Simulation summary

## Ag at the Mo(110)/bcc Ta(110) coincidence interface, most stable site, one solute atom per 0.63 nm², matched at 9:8 surface cells, rotated by 19.5°, Ta strained by 1.1% and 1.1%
DFT-r2SCAN results
remark: an idealized interface, with no sites tried inside the Ta; an atom of the conductor has entered the other material
shortest Ag-Ta distance from the solute: 2.71 Å
shortest Ag-Mo distance from the solute: 2.73 Å
net Bader charge of the Ag solute: -0.97 e
Voronoi cell volume of the Ag solute: 17.0 Å3